Computed values

ordered K0.5Rb0.5NaS (No. 99) by AM05 → electron band mass 0.29 mₑ
Cu2SrSiS4 (No. 121), +2.4% isotropic strain within the (001) plane by r2SCAN+D3(BJ)-ATM (remark: without LO-TO splitting) → highest Γ-point phonon frequency 518 1/cm